DFT results

When the (001) BaRh₄Sn₆ surface in I4̄2m, tetragonal (t_film = 14.4 Å) is calculated with LDA, the density of states within about 0.2 eV of the Fermi level is 0.490 states/eV per atom.